First-principles data

formula & symmetry & functional & remark & net magnetization [μB per atom] \\
\hline
Ga$_{3}$ZnBa$_{2}$ & No. 191 & r²SCAN & - & 0.00 \\
BiZrSc & No. 59 & PBE & - & 0.00 \\
half-Heusler SnPdHf & No. 216 & PBE & - & 0.00 \\
Cr$_{2}$CaO$_{4}$ & No. 11 & r²SCAN & - & 0.00 \\
Pb$_{2}$BaI$_{6}$ & No. 187 & HSE06+D3 & - & 0.00 \\
Hg$_{3}$Te$_{2}$Cl$_{2}$ & No. 199 & r2SCAN+D4 & - & 0.00 \\
TlB$_{2}$F$_{7}$ & No. 205 & r²SCAN & - & 0.00 \\
Hg$_{2}$SrBaO$_{4}$ & No. 166 & HSE06 & - & 0.00 \\
CuPtZr & No. 62 & r²SCAN & - & 0.00 \\
Mn$_{3}$Sr$_{5}$O$_{8}$ & No. 22 & r2SCAN+U & the magnetic order is undecided & 0.31 \\
AuGd$_{3}$O$_{6}$ & No. 2 & r²SCAN & - & 0.00 \\
delta′-Ti2N & I41/amd & r²SCAN & - & 0.00 \\